First-principles data

[r2SCAN+D3(BJ)] zincblende MgS: relative energy vs. the P42/mnm polymorph = -25.25 meV per atom